First-principles data

When the reaction RhCp(CO)2(g) + 25/2 O3(g) → Rh(s) + 5 CO2(g) + 2 CO(g) + 25/2 O2(g) + 5/2 H2O(g) is calculated with ωB97M(2) with measured sublimation enthalpies (remark: the same calculation in ωB97M-V missed its lab check), the ΔHr at 298 K is -49.74 eV.
We ran rev-vdW-DF2//r²SCAN+rVV10 on a neutral O atom on P's site in pristine mixed-dimer-terminated InP(001)-2×4 (slab model with a 2.77 nm² lateral cell) (remark: r2SCAN+rVV10 missed its lab check; includes a rearrangement of the surface) and found that its E_seg, 7th atomic layer → surface layer, negative if favorable is -0.44 eV.
We ran HSE06 on a S-for-O substitution complexed with Cu at an interstitial site in alpha-quartz SiO2 (charge 0, spin 1/2, about C1 symmetry, nucleus: Si with 3 O at 1.63 to 1.66 Å, 1 Cu at 2.26 Å and 1 S at 2.42 Å, 2.26 Å from the atom with the most spin) (remark: this charge is never the stable one; the isotropic part lacks core polarization) and found that its smallest-magnitude principal value of the ²⁹Si hyperfine tensor is -389 MHz, its ²⁹Si principal hyperfine coupling constant (intermediate in magnitude) is -394 MHz and its ²⁹Si principal hyperfine coupling constant of largest magnitude is -459 MHz.
We ran PBEsol on HSE06 geometries on a La-for-Hf substitution complexed with an O-site vacancy in polar orthorhombic HfO2 [Pca21, No. 29] (charge 0, spin 1/2, on the O site with 3 Hf at a mean 2.10 Å, about C1 symmetry, nucleus: Hf with 6 O at 2.04 to 2.20 Å, with the most spin) (remark: hardly checked against measurements for such a metal; the electron may be partly the host's own; the orbital term is left out, and may be large; the isotropic part lacks core polarization) and found that its isotropic hyperfine coupling constant of ¹⁷⁷Hf is 166 MHz and its ¹⁷⁷Hf anisotropic hyperfine parameter b (A∥ = a + 2b) is 11.9 MHz.
When the dissociation of adsorbed (CH3)2NNH2 into adsorbed CH3N(CH2)NH2 and H on Mo(110) with 1.7 preadsorbed ethylbenzene molecules per nm² (1.75 nm² cell, PhEt: ethylbenzene) is calculated with harmonic transition-state theory on optB88-vdW//rev-vdW-DF2 (remark: the same calculation in rev-vdW-DF2 missed its lab check on clean surfaces' barriers; the search may have missed a lower arrangement of the layer; may be too fast, as any rise to the separated fragments isn't counted), the log₁₀ of the forward rate constant kf (s⁻¹) at 200 °C is 9.4, the log₁₀ of the forward rate constant kf (s⁻¹) at 300 °C is 10.0 and the log₁₀ of the forward rate constant kf (s⁻¹) at 400 °C is 10.4.
We ran r²SCAN+rVV10 on the band of the Si-C stretch of CH2 bonded to C and Si (one mode per cell) at the reacting site after the step Si-H* + Si(nPr)Cl3 → Si-Si(nPr)Cl2* + HCl on Si(100)-(2×1), with one H on each dimer atom (1.2 nm² cell) (remark: not checked against measurements; the product may have lower forms) and found that its infrared intensity I⊥ (per cell, field perpendicular to the surface plane) is 7.4 km/mol.
When Zn-site-doped InGaZnO4 (R3m, Ge/(Ge + Zn) = 4 at.%, N_Ge = 4.9×10²⁰ cm⁻³) (layered Ga/Zn ordering, periodically repeated neutral impurities, r2SCAN lattice of the pure host crystal, spin-orbit coupling not included) is calculated with r2SCAN (remark: not checked against measurements), the EF − EC (rigid-band approximation, undoped host at the same electron concentration) is 1.135 eV and the rigid-band density of states at the Fermi level of the undoped host at the same electron concentration is 1.7e+21 per eV per cm³.
When the reaction cyclo[CCCH2CCHCHCHCH]* → CH2CCHCHCHCHCC* on Al/Cu-terminated θ-CuAl2(101) is calculated with r²SCAN+rVV10//rev-vdW-DF2 (remark: the same calculation in rev-vdW-DF2 missed its lab check), the activation energy from the adsorbed reactant is 1.19 eV.
We ran HSE06 on Os on Al's site in α-Al2O3 [R-3c] (charge 0, spin 1/2, about C3 symmetry, nucleus: Al with 6 O at 1.85 to 1.99 Å, 3.55 Å from the atom with the most spin, mean of 3 alike) (remark: the isotropic part lacks core polarization) and found that its aluminum-27 A-tensor principal value closest to zero is 2.49 MHz, its aluminum-27 A-tensor principal value ranked second by magnitude is 2.59 MHz and its largest-magnitude principal component of A(²⁷Al) is 4.61 MHz.
When the aqueous cleavage of the Ge-Ge bond of GeH(GeH3)2-GeH3 (a cluster model of germanium) by water (helped by NH3) (3 further explicit waters, etchant at 1 mol/L, direct path with no adduct) is calculated with ωB97M-V/SMD//B3LYP-D4 (remark: this method missed its lab check), the reactant complex (RC) electronic energy relative to infinitely separated reactants is -33.3 kJ/mol, the electronic energy of intermediate IM (target bond cleaved, entering group bonded to the central atom) measured from the separated-reactant limit is 65.9 kJ/mol, the electronic energy of TS2 (H transfer) relative to the separated reactants is 104.3 kJ/mol and the ΔE_elec of the product complex vs. separated reactants is 1.3 kJ/mol.
When a Zn atom (bonded to 4 O; 3.29 Å from the defect) at interstitial H (charge -1; as a hydroxyl; nearest metals Zn at 2.2 Å, Zn at 2.5 Å, Ga at 2.5 Å, Ga at 2.7 Å and Ga at 2.7 Å) in amorphous Ga-Zn oxide (Ga:Zn = 2:1) is calculated with r2SCAN (remark: such values missed their lab check; a learned potential made the glass; the structure isn't a minimum in HSE06; metals trap two of the electrons; includes a lasting rearrangement of the glass), the C_Q(⁶⁷Zn) is 20.3 MHz and the quadrupole asymmetry parameter η is 0.56.
When N on O's site next to Zn on Sn's site in rutile SnO2 [P42/mnm] (charge 0, spin 1/2, about C1 symmetry, nucleus: O with 3 Sn at 2.05 to 2.08 Å, 2.8 Å from the atom with the most spin) is calculated with r²SCAN on HSE06 geometries, the e²qQ/h for ¹⁷O is 6.13 MHz and the N↑ − N↓ in the atom's Voronoi cell is 0.030 electrons.
We ran HSE06 on a P-for-Si substitution complexed with a P-for-Si substitution in zircon-type HfSiO4 (charge +1, spin 1/2, about C1 symmetry, nucleus: O with 1 P at 1.68 Å and 2 Hf at 2.13 to 2.15 Å, 1.68 Å from the atom with the most spin) (remark: this charge is never the stable one) and found that its ¹⁷O isotropic hyperfine coupling constant is -150 MHz, its anisotropic ¹⁷O hyperfine coupling constant b (A∥ = a + 2b) is -27.2 MHz, its e²qQ/h for ¹⁷O is -4.13 MHz, its η is 0.58, its N↑ − N↓ in the atom's Voronoi cell is 0.171 electrons and its s contribution to the site's PAW-sphere spin magnetisation is 0.017 electrons.
When near-interface V_O, SiO2 on the polar faces of Al0.25Ga0.75N (1.4 Å into the a-SiO2 layer from interface 1 with the (0001) metal face of Al0.25Ga0.75N, bonded to 1 Ga and 2 Si) is calculated with HSE06 (remark: one site in one model; a metastable level; includes a wider rearrangement of the stack; this method missed its lab check), the ε(-1/-2) − E_VBM, Al0.25Ga0.75N is 2.94 eV, the CTL (-1/-2) depth below the Al0.25Ga0.75N CBM is 0.77 eV, the thermodynamic charge-state transition energy (-1/-2) measured from the valence band top of amorphous SiO2 is 3.94 eV and the CTL (-1/-2) depth below the a-SiO2 CBM is 3.53 eV.
We ran r2SCAN on O at an interstitial site complexed with a Ca-site vacancy in CaAl2 [Fd-3m, No. 227] and found that its relaxation volume in a 192-site supercell is 3.5 Å^3, its distance from the point-defect atom to the closest aluminum atom is 1.81 Å, its d(O–vac) is 3.25 Å and its QTAIM charge of the O defect atom is -1.77 e.
When [Sn(H3SiO4)(OH)3(H2O)2](aq) + H4SiO4(aq) = [Sn(H3SiO4)2(OH)2(H2O)2](aq) + H2O (ligand, in any protonation state: silicate) is calculated with ωB97M-V/C-PCM//B3LYP-D4 with no outer waters (remark: not checked against measurements, and ωB97M-V/SMD's mean absolute error on binding constants is 9.3 log units), the log K at 25 °C is 3.3.
When heavily doped Si (Fd-3m) with O substituting for 1.56% of the host atoms (7.7×10²⁰ cm⁻³) (periodically repeated neutral impurities of C2v symmetry, r2SCAN lattice of the pure host, spin-orbit coupling not included) is calculated with HSE06 on r²SCAN geometries (remark: not checked against measurements), the theoretical band gap of the pristine host is 1.142 eV.
When a bilayer of GaSe-type Ga2SSe (S-Ga-Ga-Se from the bottom) on H-MoTe2 sliding from AbA BaaB to AbA CbbC stacking (sites labeled bottom to top, uppercase for anions and lowercase for cations, strained to the same lattice parameter) is calculated with LDA (remark: not checked against measurements), the lattice parameter a is 3.539 Å, the change in the electrostatic potential jump, upper minus lower vacuum is 2.1 mV, the 2D ferroelectric polarization (half the magnitude of the out-of-plane dipole change per area on switching) is 0.009 pC/m, the sliding barrier (out of AbA BaaB stacking) is 24.91 meV per unit cell, the sliding barrier per area (out of AbA BaaB stacking) is 2.296 meV/Å² and the sliding barrier (out of AbA CbbC stacking) is 8.37 meV per unit cell.
When an O atom (neighbours Ga at 1.85 Å (which has 4 O), Ga at 1.86 Å (4 O), In at 2.11 Å (5 O)) in a-InGaO (In:Ga = 1:2) (no defects, quench #8, broadening = 1 eV, energy calibrated to expt. ZnO peak) is calculated with r²SCAN with half a core hole (remark: not checked against measurements; a learned potential made the glass), the O K-edge absorption cross section at the 1st of 4 peaks is 1.05 Mb, the cross section at the 2nd of 4 maxima in the O K-edge NEXAFS is 1.54 Mb, the O K-edge NEXAFS cross section at the 3rd of 4 maxima is 0.59 Mb and the oxygen K-edge X-ray absorption cross section at peak 4 of 4 is 0.46 Mb.
When the Cl-F pair (both atoms off-center substitutionals on Ru sites) in Ru [P63/mmc, No. 194] (96-site supercell, 2.94 Å apart, on lattice sites 3.79 Å apart, sharing no host neighbours, Cl beside 3 Ru, F beside 3 Ru) is calculated with r2SCAN, the shortest F-Ru interatomic distance is 2.14 Å and the distance of the fluorine atom from its nominal lattice position is 0.74 Å.
We ran r²SCAN+rVV10 on the band of the Si-O stretch of OH bonded to Si (mixed with the bend of OH bonded to Si; motion of the slab's own bonds; the higher in wavenumber of 2 such; 3 modes per cell) at the reacting site before the step O-H* + HfCl4 → O-HfCl3* + HCl on Si0.5Ge0.5(100) bearing OH at the Si end and H at the Ge end of each dimer, zigzagging along the dimer row (computational cell 1.2 nm² in area) (remark: one random arrangement of the alloy) and found that its ⟨d⟩ of the stretching bonds is 1.660 Å, its longitudinal interatomic force constant (Cartesian IFC) of the bond is 24.3 eV/Å² and its portion of the band attributable to the stated motion is 44 %.
When the H2O2* → OOH* + H* step on iridium(111) carrying 2.5 preadsorbed N,N'-dimethylacetamidinate (Me-amd) ligands per nm² (1.61 nm² cell, Me-amd: N,N'-dimethylacetamidinate) is calculated with harmonic transition-state theory on RPBE//rev-vdW-DF2, the log₁₀ of the forward rate constant kf (s⁻¹) at 200 °C is 6.1, the log₁₀ of the forward rate constant kf (s⁻¹) at 300 °C is 7.1 and the log₁₀ of the forward rate constant kf (s⁻¹) at 400 °C is 7.8.
We ran HSE06 on a Zr-for-Al substitution complexed with an Al-site vacancy in AlN (charge -1, spin 1/2, about C1 symmetry, nucleus: Al with 4 N at 1.86 to 1.89 Å, 1.89 Å from the atom with the most spin) and found that its N↑ − N↓ in the atom's Voronoi cell is 0.003 electrons, its s contribution to the site's PAW-sphere spin magnetisation is -0.003 electrons, its site-projected net spin of p character (PAW sphere) is -0.005 electrons and its Nd↑ − Nd↓ in the atom's PAW sphere is 0.005 electrons.
We ran HSE06 (partly with r²SCAN force constants) + T-matrix and Boltzmann transport on an As-for-Ga substitution in GaInZnO4 [R3m, No. 160] (ordered approximant, net defect charge +2 e, 1×10²⁶ defects/m³, e-ph scattering omitted) (remark: the same calculation in r2SCAN missed its lab check on dopants that give free carriers; the defect's scattering is probably a little low; the real, disordered material conducts heat much less well) and found that its lattice contribution to the thermal conductivity in the c direction at room temperature is 16.8 W/m-K.
When the reaction W-O + H2S → W-SH + H-O of one molecule with one W-O bond in vitreous WO3 (one site chosen for a low-lying TS, d(W–O) = 1.94 Å, ∠W–O–W = 105°, 5 O on the attacked W, 2 W on the leaving O) is calculated with PBE0-D3(BJ) on r²SCAN+rVV10 geometries (remark: a learned potential made the glass; its cells are open ones, with large voids), the theoretical supercell bandgap at the Γ point prior to insertion of the molecule is 4.40 eV and the theoretical Eg (supercell, Γ, pre-reaction complex) is 3.93 eV.
When a Sc-for-Mg substitution complexed with a Mg-site vacancy in MgO (charge 0, spin 1/2, about Cs symmetry, nucleus: O with 5 Mg at 2.00 to 2.06 Å, 3.06 Å from the atom with the most spin, mean of 2 alike) is calculated with HSE06 (remark: HSE06, which gave the structure, may spread the hole too far), the smallest-magnitude principal value of the ¹⁷O hyperfine tensor is 2.01 MHz, the ¹⁷O principal hyperfine coupling constant (middle by magnitude) is 2.03 MHz, the ¹⁷O principal hyperfine coupling constant (largest in magnitude) is -14.4 MHz and the core-polarization contribution to the ¹⁷O isotropic hyperfine coupling constant is 4.43 MHz.
When a F-for-O substitution complexed with a Ga-for-Zr substitution in m-ZrO2 (-1 charge state, spin-1/2, at the O site with 3 Zr neighbors at an average distance of 2.09 Å, near-C1 symmetry) is calculated with DD-PBE0 on HSE06 geometries (remark: this charge is never the stable one), the total fluorine spin population is 0.05 electrons, the total gallium spin population is 0.48 electrons, the total oxygen spin population is 0.34 electrons and the total zirconium spin population is 0.13 electrons.
We ran DD-r²SCAN on interstitial C in diamond (C) (total spin moment of 1 μB in the +1 charge state and 0 μB in the 0 charge state) (remark: the spin is unsure; may be a broken-symmetry spin state) and found that its configuration-coordinate difference ΔQ between the q = +1 and q = 0 equilibrium geometries is 0.52 amu^½ Å and its largest shift in atomic position between the relaxed +1 and 0 charge states is 0.05 Å.
When Mg on Ga's site next to Zn on Ga's site in beta-Ga2O3 [C2/m] (charge -1, spin 1/2, on the Ga site with 4 O at a mean 1.84 Å and the Ga site with 6 O at a mean 2.00 Å, about C1 symmetry, nucleus: Ga with 4 O at 1.83 to 1.86 Å, 3.3 Å from the atom with the most spin) is calculated with r²SCAN on HSE06 geometries, the CQ(⁶⁹Ga) is -18.0 MHz and the N↑ − N↓ in the atom's Voronoi cell is -0.002 electrons.
When an O atom (bonded to 2 Si at 1.65 to 1.86 Å, 1 La at 2.46 Å and 1 Hf at 2.58 Å; bonded to the added La; 0.5 Å into the amorphous SiO2 from the interface) at an O vacancy with 2 La in place of Hf and Zr beside it (charge -2; 0.8 Å into the orthorhombic Hf0.5Zr0.5O2 from the interface) in a stack of (100)-oriented orthorhombic Hf0.5Zr0.5O2 on amorphous SiO2 is calculated with PBEsol ΔSCF on HSE06 geometries (remark: atoms' shifts narrowly missed their lab check; one small model of the interface; the alloy is an ordered stand-in), the XPS binding-energy shift of O 1s from the same atom's defect-free value is -1.59 eV, the initial-state O 1s binding energy shift relative to the same atom in the defect-free structure is -1.28 eV and the final-state relaxation contribution to the O 1s BE shift vs. the same atom with no defect is -0.31 eV.
When a Mg-for-B substitution complexed with a Si-for-B substitution in h-BN [P63/mmc, No. 194] (at the measured lattice, charge +1, spin 1/2, about C1 symmetry, nucleus: N with 2 B at 1.43 to 1.44 Å and 1 Mg at 2.00 Å, with the most spin) is calculated with r²SCAN on HSE06 geometries (remark: in a test radical the isotropic part was over 25% off the all-electron value), the ¹⁴N isotropic hyperfine coupling constant is 60.7 MHz and the ¹⁴N dipolar HFCC A_dip (A∥ = A_iso + 2A_dip) is 33.6 MHz.
When a layer of H atoms adsorbed on the Pt(111) surface (H areal density 10.6 atoms nm⁻²) is calculated with RPBE on rescaled rev-vdW-DF2 geometries (remark: the same calculation in rev-vdW-DF2 missed its lab check on pure metals), the average adsorption energy per hydrogen atom relative to ½ H2(g), exothermic adsorption negative is -0.30 eV.